Simulation summary

Compound  Space group  Case  Functional  Remark  Result
BaCa2ScO4F  I4/mcm  -  GGA-PBEsol  doubtful  directional harmonic mean hole mass ⟨1/m_h*⟩⁻¹ 1.866 m_e
trigonal cesium hexafluoromanganate(IV)  P-3m1, #164  (0001)-plane biaxial strain: +1%  GGA-PBEsol  doubtful  directional harmonic mean hole mass ⟨1/m_h*⟩⁻¹ 9.133 m_e
rhombohedral Ge1 H6 Sr1  R-3m, #166  -  SOGGA  doubtful: the gap is so narrow that the bands may be inverted  directional harmonic mean hole mass ⟨1/m_h*⟩⁻¹ 0.479 m_e
tetragonal Pb5 S1 Se4  I4/m, #87  -  LDA  doubtful: the gap is so narrow that the bands may be inverted  directional harmonic mean hole mass ⟨1/m_h*⟩⁻¹ 0.090 m_e
trigonal As1 O6 Sb1 Sr1  P312, #149  -  WC  doubtful  directional harmonic mean hole mass ⟨1/m_h*⟩⁻¹ 4.692 m_e
cubic strontium titanate  -  +1.5% shear deformation between [001] and [110]  LDA  doubtful  directional harmonic mean hole mass ⟨1/m_h*⟩⁻¹ 1.099 m_e
monoclinic O8 P1 Sb1 Sr1 Zr1  Cm, #8  keeping the SrZrSbAsO8 lattice  AM05  doubtful  directional harmonic mean hole mass ⟨1/m_h*⟩⁻¹ 4.701 m_e
orthorhombic H1 Rh1 S2  Pmn21, #31  -  r²SCAN+D3(BJ)  -  directional harmonic mean hole mass ⟨1/m_h*⟩⁻¹ 0.884 m_e
monoclinic In4 O8 Si1  C2/m, #12  external pressure of 8 GPa  mBJ  doubtful  directional harmonic mean hole mass ⟨1/m_h*⟩⁻¹ 6.293 m_e
monoclinic Al1 B1 Ga1 P3  Cm, #8  keeping the GaAlBAs3 lattice  GGA-PBEsol  -  directional harmonic mean hole mass ⟨1/m_h*⟩⁻¹ 0.240 m_e; Voigt–Reuss–Hill shear modulus 56.37 GPa; isotropic Young's modulus in the Voigt–Reuss–Hill (VRH) scheme 127.3 GPa; isotropic Poisson ratio (VRH) 0.129; isotropic aggregate V_P 6.795 km/s
CO2  Pa-3  at 4 GPa  r²SCAN+D4  doubtful  directional harmonic mean hole mass ⟨1/m_h*⟩⁻¹ 3.250 m_e
tetragonal Cd1 Mg1 Te2  P-4m2, #115  -  MS0  -  directional harmonic mean hole mass ⟨1/m_h*⟩⁻¹ 0.366 m_e
triclinic C18H4Cl4As4S4  P-1, #2  -  r²SCAN+D3(BJ)  doubtful  directional harmonic mean hole mass ⟨1/m_h*⟩⁻¹ 2.479 m_e
α-SrSiO3  C2/c  -1.5% biaxial strain in the (010) plane, other dimensions held  GGA-PBEsol  -  directional harmonic mean hole mass ⟨1/m_h*⟩⁻¹ 3.916 m_e; strain energy per atom 4.704 meV atom⁻¹; ⟨σ_∥⟩ (tension positive) -3.154 GPa
triclinic As3 In4 P1 Rb4  P1, #1  -  r²SCAN  -  directional harmonic mean hole mass ⟨1/m_h*⟩⁻¹ 0.870 m_e
triclinic C14H16N2S6  P-1, #2  external pressure of 4 GPa  r²SCAN+D3(BJ)  doubtful  directional harmonic mean hole mass ⟨1/m_h*⟩⁻¹ 1.089 m_e
monoclinic C10H18  P21/c, #14  -  r²SCAN+D3(BJ)  doubtful  directional harmonic mean hole mass ⟨1/m_h*⟩⁻¹ 2.631 m_e
C16H11ClO  P1  +1.5% uniaxial strain along [010]  rVV10  -  directional harmonic mean hole mass ⟨1/m_h*⟩⁻¹ 2.716 m_e; strain energy per atom 0.045 meV atom⁻¹; uniaxial stress (+ tensile, − compressive) 0.106 GPa
K2NiF4-type Ca2GeO4  I4/mmm  +0.75% biaxial strain in the (100) plane  GGA-PBEsol  -  directional harmonic mean hole mass ⟨1/m_h*⟩⁻¹ 1.231 m_e; median photon energy of the optical transitions 8.788 eV; strain energy per atom 1.127 meV atom⁻¹; ⟨σ_∥⟩ (tension positive) 2.359 GPa
NaAlSiS4  I-4  on the lattice of AgAlSiS4  r²SCAN  doubtful  directional harmonic mean hole mass ⟨1/m_h*⟩⁻¹ 1.930 m_e
tetragonal Al1 N2 O1 Ta1  P4mm, #99  external pressure of 10 GPa  GGA-PBEsol  -  directional harmonic mean hole mass ⟨1/m_h*⟩⁻¹ 0.928 m_e; Voigt–Reuss–Hill shear modulus 61.15 GPa; isotropic Young's modulus in the Voigt–Reuss–Hill (VRH) scheme 161.8 GPa; C11 315.9 GPa; C12 104.0 GPa
monoclinic C6H3Cl3  C2/c, #15  -  r²SCAN+rVV10  -  directional harmonic mean hole mass ⟨1/m_h*⟩⁻¹ 1.889 m_e
tetragonal Mn1 S4 Si1 Tl2  I-42m, #121  -  r²SCAN  doubtful  directional harmonic mean hole mass ⟨1/m_h*⟩⁻¹ 2.292 m_e
monoclinic Hg2 Mg1 Te6 Zn3  C2, #5  (001)-plane biaxial strain: +0.8%  r²SCAN  -  directional harmonic mean hole mass ⟨1/m_h*⟩⁻¹ 0.203 m_e; strain energy per atom 0.645 meV atom⁻¹; ⟨σ_∥⟩ (tension positive) 0.419 GPa
β-lead(II) oxide  Pbcm, #57  under biaxial strain of +3.6% in the (100) plane, other dimensions fixed  r²SCAN+rVV10  -  directional harmonic mean hole mass ⟨1/m_h*⟩⁻¹ 7.025 m_e; strain energy per atom 14.11 meV atom⁻¹; ⟨σ_∥⟩ (tension positive) 3.240 GPa
tetragonal β-bismuth oxide  -  (001)-plane biaxial strain: +1%  GGA-PBEsol  doubtful  directional harmonic mean hole mass ⟨1/m_h*⟩⁻¹ 2.177 m_e
tetragonal Ni1 Os2 Pd1 Sn4 Ta4  I-4, #82  (001)-plane biaxial strain: +3%  GGA-PBEsol  doubtful  directional harmonic mean hole mass ⟨1/m_h*⟩⁻¹ 0.441 m_e
orthorhombic nitrous oxide  Pnma, #62  -  GLLB-SC  doubtful  directional harmonic mean hole mass ⟨1/m_h*⟩⁻¹ 3.877 m_e
Ag2ZnBr2I2  P1  -  GGA-PBEsol  -  directional harmonic mean hole mass ⟨1/m_h*⟩⁻¹ 0.534 m_e; Voigt–Reuss–Hill shear modulus 6.70 GPa; isotropic Young's modulus in the Voigt–Reuss–Hill (VRH) scheme 17.73 GPa; isotropic Poisson ratio (VRH) 0.323; isotropic aggregate V_P 2.204 km/s
tetragonal strontium molybdate  -  external pressure of 8 GPa  GGA-PBEsol  doubtful  directional harmonic mean hole mass ⟨1/m_h*⟩⁻¹ 2.242 m_e
F  R-3m  at 4 GPa  r²SCAN+D3(BJ)  doubtful: two programs disagree under rVV10  directional harmonic mean hole mass ⟨1/m_h*⟩⁻¹ 2.962 m_e
β-beryllium oxide  -  uniaxially strained by -2% along [100]  GLLB-SC  -  directional harmonic mean hole mass ⟨1/m_h*⟩⁻¹ 3.680 m_e